Computed values

| Formula | Space group | System | Functional | n(1310 nm) | Birefringence Δn at 1310 nm |
|---|---|---|---|---|---|
| Y2SiIBr | P3m1 | gap: HSE06, wavelength: 1310, thickness: 500 | r²SCAN+rVV10 with independent particles and HSE06's gap, at 1310 nm | 4.92 | 2.876 |